Compound	Symmetry	Case	Functional	Remark	Principal component of A(¹⁷O) with the smallest absolute value [MHz]	Principal component of A(¹⁷O) with the second-largest magnitude [MHz]	Oxygen-17 hyperfine interaction tensor eigenvalue farthest from zero [MHz]	Core-polarization contribution to the ¹⁷O isotropic hyperfine coupling constant [MHz]
polar orthorhombic HfO2	Pca2_1	C substituting for O (C_O), charge +1, spin 1/2, on the O site with 4 Hf at a mean 2.18 Å, about C1 symmetry, nucleus: O with 3 Hf at 2.04 to 2.15 Å, 2.72 Å from the atom with the most spin	HSE06	the electron may be partly the host's own	-5.01	-5.12	-20.8	4.01